[PBEsol+D3(BJ)] monoclinic MgZn7S4O4 in Cm (remark: doubtful: it includes the strain energy of another functional's geometry): energy of mixing from MgZn7O8 and MgZn7S8 in the P3m1 structure = 59.27 meV/atom
[LDA] MgZn7S2O6 in P3m1: energy of mixing from MgZn7O8 and MgZn7S8 in the P3m1 structure = 44.97 meV/atom